Simulation summary

1. gamma-Cu9Ga4, dilute limit of Mn doping: r²SCAN (remark: it replaces Cu; with a chemical potential of -0.11 eV for the replaced atom) solution energy relative to the elemental solute 0.02 eV
2. tetragonal SrNiGe3 (I4mm), dilute limit of Zr doping: r²SCAN (remark: it replaces Sr; with a chemical potential of -1.79 eV for the replaced atom) solution energy relative to the elemental solute -0.43 eV
3. PrAs (Fm-3m), dilute Sr solute: r2SCAN+rVV10 (remark: it replaces Pr; with a chemical potential of -3.55 eV for the replaced atom) solution energy relative to the elemental solute -2.23 eV
4. monoclinic Ni3PtSi4 (P21/m), dilute limit of As doping: r²SCAN (remark: it replaces Si; with a chemical potential of -0.31 eV for the replaced atom) solution energy relative to the elemental solute 0.37 eV
5. cubic TaW (Fd-3m), dilute limit of P doping: r²SCAN (remark: it replaces Ta; with a chemical potential of -0.03 eV for the replaced atom) solution energy relative to the elemental solute 0.37 eV
6. B2 NiAl (Pm-3m), dilute Se solute: r²SCAN (remark: it replaces Al; with a chemical potential of -1.14 eV for the replaced atom) solution energy relative to the elemental solute 1.66 eV
7. orthorhombic Ti9Se2 (Pbam), dilute limit of Pt doping: r²SCAN (remark: it replaces Ti; with a chemical potential of 0.0 eV for the replaced atom) solution energy relative to the elemental solute -2.01 eV
8. cubic Nb4Ni2N (Fd-3m), dilute limit of Cr doping: r²SCAN (remark: it replaces Nb; with a chemical potential of -0.46 eV for the replaced atom) solution energy relative to the elemental solute 0.35 eV